compound, space group, functional, energy of formation [eV per atom]
NiIr5Gd2C2, "P4/mbm, tetragonal", PBE+U, -0.01